First-principles data

Task: estimate the BEEF-vdW result for TaWIr6 (P-6m2) (+2% biaxial strain in the (0001) plane).
Answer: mean density of states in a window of roughly ±0.2 eV centred on E$_{F}$ 0.495 states/eV per atom, E$_{strain}$ 22.86 meV per atom and direction-averaged in-plane stress σ$_{ip}$ (positive for tension) 11.91 GPa

Q: What does PBEsol give for Mg$_{3}$Cd$_{5}$S$_{8}$ (#160)?
A: The atomic volume is 23.9 Å³/atom.

Q: What does WC give for B$_{6}$P$_{3}$BiSb$_{2}$ (#156)?
A: The mean density of states in a window of roughly ±0.4 eV centred on E$_{F}$ is 0.061 states/eV per atom.

Task: estimate the PBEsol result for Sc3Ti3Rh4In6 (Amm2).
Answer: heat of formation -0.59 eV atom⁻¹